Computed values

Compound, Case, Theory, Interatomic distance between bonded Si and O atoms [Å], Interatomic distance between bonded Si and C atoms [Å], Vertical distance above the highest heavy atom of the adsorbate-free surface [Å]
"hydroxylated α-cristobalite SiO2(101) (single silanols, 4.9 OH/nm²)", "Si atom (in a molecule with no bond to the surface; bonded to O and 3 C) of intact adsorbed SiMe3(OH), surface coverage 0.61 nm⁻²", r²SCAN+rVV10, 1.69, 1.86, 2.5